Calculated properties

Task: estimate the HSEsol result for a neutral Hf vacancy defect in HfTiSi in P31m (27-atom simulation cell).
Answer: density of states within about 0.4 eV of the Fermi level 0.525 states/eV per atom

Task: estimate the HSE12s result for a neutral F interstitial in Mg2CdZn4O7 in Cm (28-atom cell).
Answer: computed widest gap near the Fermi level 2.582 eV, computed gap between filled and empty levels 0.446 eV, net spin moment of the cell 1 μB and largest spin moment on one atom 0.575 μB

Q: What does r2SCAN+SOC give for a neutral Ir vacancy defect in YIrAsO in P4/nmm (32-atom supercell, referenced to the pure elements) (remark: doubtful: it includes the strain energy of another functional's geometry)?
A: The formation energy is 0.10 eV.

Task: estimate the HSE06 hybrid DFT result for Au substituting for Al (site 1 of 3) in MnAl6 in Cmcm (1 in 24).
Answer: density of states within about 0.4 eV of the Fermi level 0.247 states/eV per atom

Q: What does PBEsol+D3 give for Zn2In2PNO2 in Pm (remark: doubtful: it includes the strain energy of another functional's geometry)?
A: The formation energy is -0.69 eV/atom.

Q: What does WC give for LaZnGa3 in I4mm?
A: The density of states within about 0.4 eV of the Fermi level is 0.270 states/eV per atom.

Q: What does MS-PBEl give for MnRu15Si8 in Cm?
A: The density of states within about 0.4 eV of the Fermi level is 0.706 states/eV per atom, the spin polarisation near the Fermi level is -1.14 % and the largest spin moment on one atom is 2.954 μB.

Q: What does BEEF-vdW give for a neutral C self-interstitial in Zr3CN2 in P-6m2 (36-atom simulation cell)?
A: The density of states within about 0.4 eV of the Fermi level is 0.280 states/eV per atom.

Task: estimate the GGA-PBEsol result for BiSbIn2O6 in R3.
Answer: formation energy -1.46 eV/atom

Task: estimate the PET-OMAD-S (machine-learned potential) result for MgZn5Se4Te2 in P31m (remark: without LO-TO splitting).
Answer: highest zone-center phonon frequency 264 cm-1

Q: What does r2SCAN+SOC give for a neutral S-on-Hg antisite (site 3 of 3) in CdHg3Zn2S6 in P3m1 (36-atom supercell, referenced to the pure elements) (remark: doubtful: it includes the strain energy of another functional's geometry)?
A: The formation energy is 2.37 eV.

Q: What does r2SCAN meta-GGA give for Rh2B in Pnnm?
A: The formation energy is -0.30 eV/atom.

Q: What does GGA-PBEsol give for Ir substituting for Ru (site 2 of 3) in Sr6Ru3O14 in P3 (substituted fraction x = 1/6) (remark: not the ground state; doubtful: two programs disagree under PBEsol)?
A: The density of states within about 0.4 eV of the Fermi level is 0.419 states/eV per atom, the spin polarisation near the Fermi level is -7.22 %, the net spin moment of the cell is 10.32 μB and the largest spin moment on one atom is 1.545 μB.

Task: estimate the HSE06 hybrid DFT result for Y4RhNi(110) in C2/c (12.4-Å-thick slab).
Answer: computed band gap 0.00 eV

Task: estimate the GGA-PBEsol result for a neutral Al vacancy defect in Mg2Pt4AlSi3 in P-4m2 (40-atom supercell, referenced to the pure elements).
Answer: formation energy 1.53 eV

Q: What does HSE06 hybrid DFT give for neutral interstitial Li in LaLuNb2O8 in P2 (24-atom simulation cell)?
A: The computed widest gap near the Fermi level is 4.411 eV, the computed gap between filled and empty levels is 0.000 eV, the net spin moment of the cell is 1 μB and the largest spin moment on one atom is 0.219 μB.